Calculated properties

Formula; Functional; Remark; Ideal work of separation (W_sep) [J/m²]
rhombohedral PtTe(0001) on cubic BAs(111)B; r²SCAN+rVV10; this method failed a lab check: work of separation; 0.754